Computed values

compound; space group; case; method; smallest principal plasma frequency ħω_p [eV]; intermediate-to-maximum principal plasma frequency ratio; reflectance at 633 nm [%]; plasmonic FOM (−Re ε/Im ε) at 633 nm; CIE L*; red–green coordinate a*
TbScTe; P4/nmm, #129; wavelength: 633, thickness: 10; GGA-PBEsol; 1.62; 1; 52; 0.00; 76; -1